Calculated properties

RPA@r2SCAN predicts that Ga4AlAsN6 in R3 has a formation energy of -0.42 eV per atom.
PBEsol gives rhombohedral bismuth in R-3m a density of electronic states g(E) within roughly 0.2 eV on either side of the Fermi level of 0.107 states/eV per atom.